Calculated properties

r2SCAN predicts that a Be interstitial defect (Be_{i}) in Ta4N5 (No. 87) has a Be Bader charge of 1.74 e, an atomic magnetic moment of beryllium of 0 μ_B, a trace of the relaxation volume tensor of 2.1 Å^3 and a shortest Be-N interatomic distance of 1.72 Å.
r2SCAN gives vacancy-mediated migration of Be in tantalum metal (Ta) (No. 229) (occupying the Ta lattice site, associated with a missing Ta atom) a Bader charge on Be at the saddle point of 0.26 e, a local magnetic moment on Be in the transition state of 0 μ_B, a relaxation volume at the saddle point of -12.9 Å^3 and a shortest Be-Ta interatomic distance at the saddle point of 2.69 Å.
r2SCAN gives Be_i in CDO (SiCOH), CH3/Si = 2/3 (total charge 0, sample mean over the set of cells) (remark: the glass is a bond-switching model; charge or spin leaves the guest in some cells) a Bader charge of beryllium (Be) at the saddle point of the diffusion hop of 1.69 e, a total magnetisation at the diffusion saddle point of 0.0 μ_B, a nearest-neighbor distance of Be at the transition state of migration of 1.38 Å and a distortion energy of the amorphous matrix at the saddle point for migration of 7.54 eV.